Simulation summary

r2SCAN+rVV10 predicts that F1 Mn1 Se1 (P3m1) has a magnetic moment per atom of 1.3 Bohr magnetons per atom.
r²SCAN gives Am1 B2 Hf1 O6 (R-3c) an electron eff. mass (ab plane) of 0.61 m₀ and an electron effective mass along c of 0.51 m₀.
r2SCAN + spin-orbit coupling gives AgMgPO4 (P-1) an energy separation of the spin-split valence bands of 0.00 meV, a k-linear spin-splitting coefficient of the valence band of 0.00 eV Å, a spin-orbit-induced spin splitting in the conduction band of 0.00 meV and a spin-splitting strength α in the conduction band of 0.00 eV Å.
r2SCAN+rVV10 gives Cl6 K2 Rb1 Sb1 (R3) a per-atom electron population of the occupied Sb(5p) states of 1.9, a per-atom electron population of the occupied Cl(3p) states of 5.6 and an occupied Cl 3p band center relative to the valence band maximum of -1.94 eV.